Calculated properties

We ran r²SCAN+rVV10//rev-vdW-DF2 on Hf(CH3O)(MeCp)2(CH3)(NH2) adsorbed on Hf/N-terminated HfN(100) (remark: the same calculation in rev-vdW-DF2 missed its lab check; the program warned about an electronic state; some starts fell apart, so it may be short-lived) and found that its formation energy relative to Hf(s), CH<sub>4</sub>(g), H<sub>2</sub>O(g), NH<sub>3</sub>(g) and H<sub>2</sub>(g) is 9.13 eV.